Simulation summary

WC gives NbCr3 [Immm] a D(E) averaged from about 0.2 eV below to about 0.2 eV above EF of 0.611 states/eV per atom and a mean magnitude of the group velocity on the Fermi surface of 5.171 10⁵ m/s.

MACE-MPA-0 (machine-learned potential) predicts that MgCdTe₂ [Amm2] has an E_f of -0.64 eV/atom.